DFT results

* the reaction Ru(C2H5)Cl(CO)3* → RuCl(CO)3* + C2H5* on Ru(0001): r²SCAN+rVV10//rev-vdW-DF2 (remark: the same calculation in rev-vdW-DF2 missed its lab check; a ligand is bound by another atom than usual; only an estimate, as no saddle converged) activation barrier from the adsorbed reactant 1.26 eV
* polar orthorhombic (Pca2_1) HfO2, Mo on 6.25% of cation sites, compensating cation vacancies on 3.12% of cation sites, fully relaxed, single Hf29Mo2O64 SQS: LDA (remark: not checked against measurements) lattice constant a 5.183 Å, lattice constant b 4.957 Å, lattice constant c 4.985 Å
* dissociation of adsorbed CH3CH2CH2CH3 into CH3CH2CH2CH2* and H* on Al-terminated θ-CuAl2(001): harmonic transition-state theory on RPBE//rev-vdW-DF2 (remark: the reactant is unbound in this method, so this means little) log10 of the forward rate constant in s⁻¹ (200 °C) -4.0, log10 of the forward rate constant in s⁻¹ (300 °C) -1.2, log10 of the forward rate constant in s⁻¹ (400 °C) 0.8
* first transition state in the aqueous cleavage of the Si-O bond of Si(OSiH3)(OH)2-OSiH3 (a cluster model of SiO2) by HF with H3PO4, 3 further explicit waters, etchant at 1 mol/L, its parts already together, associative path; at this point: Si-F forms and H transfer: B3LYP-D4/C-PCM Si-O distance (bond to the leaving group) 1.682 Å, magnitude of the imaginary frequency 162 cm-1, Si-F distance (forming bond) 2.204 Å, angle between the forming bond and the bond to the leaving group 179 degrees
* ZnMe2 adsorbed on bare Si(100), with buckled dimers (p(2×2)), coverage 0.85 per nm², reacted: split into ZnCH3 (on Si) and CH3 (on Si), 1 Zn-C bond opened: r²SCAN+rVV10 net Bader charge on the adsorbate's original atoms -0.51 e, vacuum level shift on adsorption -0.38 eV
* adsorbed layer of F atoms on Si-terminated CoSi2(111), slab cell with a surface area of 1.12 nm²: rev-vdW-DF2 (remark: not checked against measurements) mean formation energy per adsorbate (0.9 per nm², against F2(g)) -3.80 eV
* the reaction TiCpCl* → Ti(Cp)* + Cl* on N/Ti-terminated TiN(100): optB88-vdW//rev-vdW-DF2 (remark: the same calculation in rev-vdW-DF2 missed its lab check) activation barrier from the adsorbed reactant 1.45 eV
* adsorbed layer of Cl atoms on Al-terminated RuAl(100), slab cell with a surface area of 1.07 nm²: optB88-vdW//rev-vdW-DF2 (remark: not checked against measurements; the surface itself rearranges; at best metastable in rev-vdW-DF2) mean formation energy per adsorbate (12.1 per nm², against Cl2(g)) -1.82 eV
* O vacancy near the interface of HfO2 on SiO2 on Si(110), 0.6 Å into the amorphous SiO2 from interface 2, the first interface of SiO2 with HfO2, at a site bonded to 2 Hf + 1 Si: HSE06 (remark: one site in one model) net spin moment (charge state +1) 1 μB, shortest distance across the vacancy, Si-Hf (charge state +1) 3.58 Å, largest Hirshfeld spin of one atom, on Hf (charge state +1) 0.31 μB
* InGaZnO4 (P2/m), F atom occupying an O lattice site paired with a Li atom occupying a Zn lattice site (F_O–Li_Zn), row-ordered Ga/Zn, charge state 0, at the O site coordinated by 1 Zn (1.98 Å) and 3 In (2.15–2.17 Å): r2SCAN (remark: such values missed their lab check) initial-state O 1s binding-energy shift from the perfect crystal (mean over 3 atoms 2.3 Å from the defect's centre) -0.57 eV, initial-state O 1s binding-energy shift from the perfect crystal (one atom 3.2 Å from the defect's centre) -0.41 eV, initial-state O 1s binding-energy shift from the perfect crystal (one atom 3.6 Å from the defect's centre) 0.32 eV, initial-state O 1s binding-energy shift from the perfect crystal (mean over 2 atoms 3.7 Å from the defect's centre) 0.27 eV
* clean (110) surface of tungsten, C atom (in C4H4; bonded to H and 2 C, and to 2 W of the surface) of reacted thiophene (split into C4H4 (on W) and S (on W)), 0.88 nm⁻² coverage: r²SCAN ΔSCF on r²SCAN+rVV10 geometries (remark: its lab check passed, but had no case like this; other products may be lower) core-level C 1s binding energy (from the Fermi level, calibrated to one measured line) 284.37 eV
* alpha-Al2O3 (R-3c), C atom occupying an Al lattice site paired with a C atom occupying an O lattice site (C_Al–C_O), charge -1, atom: C with 1 C at 1.32 Å and 2 O at 1.43 to 1.46 Å, part of the defect: r²SCAN ΔSCF (remark: such values missed their lab check) initial-state part of the C 1s shift (relative to C on Al's site at charge +1) -4.46 eV
* reaction MoF6* + Si* → MoF5* + SiF* on Si-terminated Mo5Si3(110): rev-vdW-DF2 (remark: this method missed its lab check; the saddle is only one stage's, and another may be higher; DFT didn't follow the whole path) activation barrier from the separately adsorbed reactants 0.52 eV
* 5-layer stack of WS2 in AbA BcB CaC BcB AbA stacking, stacking written from the bottom layer up, anion sites capitalized: rev-vdW-DF2 (remark: not checked against measurements) spacing between the facing atomic planes of layers 1 and 2 (from the bottom) 3.051 Å, spacing between the facing atomic planes of layers 2 and 3 (from the bottom) 3.050 Å, spacing between the facing atomic planes of layers 3 and 4 (from the bottom) 3.050 Å, spacing between the facing atomic planes of layers 4 and 5 (from the bottom) 3.051 Å
* gaseous Rh(acac)(chd)⁻, doublet, anion of: (acetylacetonato)(1,3-cyclohexadiene)rhodium: ωB97X-D3(BJ) largest O-Rh-chd angle 143 degrees
* a Si vacancy near the interface of HfO2/SiO2 on Si0.75Ge0.25(001) strained to Si, 1.7 Å into the Si0.75Ge0.25 from interface 1, the upper (001) face of Si0.75Ge0.25 against SiO2, at a site bonded to 1 Ge + 3 Si: HSE06 (remark: one site in one model; this method missed its lab check) isotropic Si-29 hyperfine coupling of the atom with the most spin (charge state +1) -273.6 MHz